* TiPt6Cu3 (space group P2_1/m): r2SCAN partial DOS of Ti 3d states at EF per eV and Ti atom 0.42, partial DOS of Pt 5d states at EF per eV and Pt atom 0.54, partial DOS of Cu 3d states at EF per eV and Cu atom 0.23
* V2Ru5P (space group Pbam): r2SCAN partial DOS of V 3d states at EF per eV and V atom 0.33, partial DOS of Ru 4d states at EF per eV and Ru atom 0.38, partial DOS of P 3p states at EF per eV and P atom 0.038
* Co2NiRh (space group I4/mmm): r2SCAN partial DOS of Co 3d states at EF per eV and Co atom 0.76, partial DOS of Ni 3d states at EF per eV and Ni atom 0.55, partial DOS of Rh 4d states at EF per eV and Rh atom 0.37
* TiMnSi (space group P-62m): r2SCAN partial DOS of Ti 3d states at EF per eV and Ti atom 0.63, partial DOS of Mn 3d states at EF per eV and Mn atom 0.42, partial DOS of Si 3p states at EF per eV and Si atom 0.19
* Ba2PdZn3Sn4 (space group P-4m2): r2SCAN partial DOS of Ba 5d states at EF per eV and Ba atom 0.45, partial DOS of Pd 4d states at EF per eV and Pd atom 0.36, partial DOS of Zn 3d states at EF per eV and Zn atom 0.012, partial DOS of Sn 5s states at EF per eV and Sn atom 0.056, partial DOS of Sn 5p states at EF per eV and Sn atom 0.53
* YAgIn2 (space group P4/mmm): r2SCAN partial DOS of Y 4d states at EF per eV and Y atom 1.12, partial DOS of Ag 4d states at EF per eV and Ag atom 0.11, partial DOS of In 5s states at EF per eV and In atom 0.042, partial DOS of In 5p states at EF per eV and In atom 0.43
* Mn4Pd15Au (space group P4/mmm): r2SCAN partial DOS of Mn 3d states at EF per eV and Mn atom 0.19, partial DOS of Pd 4d states at EF per eV and Pd atom 0.90, partial DOS of Au 5d states at EF per eV and Au atom 0.17
* Yb2Au3In5 (space group Cmc2_1): r2SCAN partial DOS of Yb 5d states at EF per eV and Yb atom 0.45, partial DOS of Yb 4f states at EF per eV and Yb atom 1.31, partial DOS of Au 5d states at EF per eV and Au atom 0.069, partial DOS of In 5s states at EF per eV and In atom 0.059, partial DOS of In 5p states at EF per eV and In atom 0.37
* Ta5VMo4 (space group P4/mmm): r2SCAN partial DOS of Ta 5d states at EF per eV and Ta atom 0.52, partial DOS of V 3d states at EF per eV and V atom 1.16, partial DOS of Mo 4d states at EF per eV and Mo atom 0.64
* Zr3SnB (space group Cmcm): r2SCAN partial DOS of Zr 4d states at EF per eV and Zr atom 0.73, partial DOS of Sn 5s states at EF per eV and Sn atom 0.011, partial DOS of Sn 5p states at EF per eV and Sn atom 0.16, partial DOS of B 2p states at EF per eV and B atom 0.13
* Co3Ni (space group Pmmn): r2SCAN partial DOS of Co 3d states at EF per eV and Co atom 0.46, partial DOS of Ni 3d states at EF per eV and Ni atom 0.43
* MgPd5Ga2 (space group I4/mmm): r2SCAN partial DOS of Pd 4d states at EF per eV and Pd atom 0.13, partial DOS of Ga 4s states at EF per eV and Ga atom 0.11, partial DOS of Ga 4p states at EF per eV and Ga atom 0.18